{"formula": "triclinic VRb2Cs3F9", "sg": "P-1", "xc": "r2SCAN+U", "electron density of states mass [m_e]": 24, "effective density of conduction states at 300 K [per cm³]": 2.9e+21, "distance to the next conduction band of its spin [eV]": 0.00, "distance to the conduction bottom of the other spin [eV]": 0.71, "hole density of states mass [m_e]": 17, "effective density of valence states at 300 K [per cm³]": 1.7e+21}
{"formula": "orthorhombic Cu4BaAs2", "sg": "Cmmm", "xc": "DFT (r2SCAN)", "electrons per atom (filled shells, Ba 5p)": 6.0, "band centre from the Fermi level (filled shells, Ba 5p) [eV]": -13.88, "electrons per atom (filled shells, Cu 3d)": 9.8, "band centre from the Fermi level (filled shells, Cu 3d) [eV]": -3.06, "electrons per atom (filled shells, As 4s)": 1.7, "band centre from the Fermi level (filled shells, As 4s) [eV]": -11.17}
{"formula": "cubic HgNi4Np", "sg": "F-43m", "xc": "DFT (r2SCAN)", "states at the Fermi level [per eV per atom]": 0.46}
{"formula": "C14 Laves phase Re2Lu", "xc": "DFT (r2SCAN)", "mean Bader charge (Lu) [e]": 1.58, "mean Bader charge (Re) [e]": -0.79}
{"formula": "tetragonal PdTi2Sb", "sg": "P4/mmm", "xc": "DFT (r2SCAN)", "states at Fermi level with spin-orbit coupling [per eV per atom]": 0.38}
{"formula": "orthorhombic NaH2F3", "sg": "Pnma", "xc": "DFT (r2SCAN)", "electron mass (along a) [m_e]": 0.61, "electron mass (along c) [m_e]": 0.62, "electron mass (along b) [m_e]": 0.64}
{"formula": "hexagonal Au3Pd2Ba", "sg": "P6/mmm", "xc": "DFT (r2SCAN)", "shear modulus [GPa]": 39.6, "Young's modulus [GPa]": 106, "Poisson ratio": 0.33, "density [g/cm³]": 12.5, "hydrostatic bulk modulus [GPa]": 105, "universal anisotropy index": 0.19}
{"formula": "tetragonal Ru2AcSi2", "sg": "I4/mmm", "xc": "DFT (r2SCAN)", "states at the Fermi level [per eV per atom]": 0.31}
{"formula": "monoclinic PtMgY2O6", "sg": "P21/c", "xc": "DFT (r2SCAN)", "electron effective mass [m_e]": 2.80}
{"formula": "rhombohedral CrMn3Se6", "sg": "R3", "xc": "DFT (r2SCAN)", "log moment slope with log volume": 0.57, "hydrostatic bulk modulus [GPa]": 72.6}
{"formula": "orthorhombic Pr4C2Cl5", "sg": "Immm", "xc": "DFT (r2SCAN)", "absorption of a small sphere in water (400 to 700 nm) [μm²/μm³]": 11, "absorption of a small sphere in water (700 to 1350 nm) [μm²/μm³]": 6.0}
{"formula": "orthorhombic PtRh4Ca2B4", "sg": "Fmmm", "xc": "DFT (r2SCAN)", "elastic constant (C11) [GPa]": 352, "elastic constant (C12) [GPa]": 93.3, "elastic constant (C13) [GPa]": 96.9, "elastic constant (C22) [GPa]": 258, "elastic constant (C23) [GPa]": 125, "elastic constant (C33) [GPa]": 374}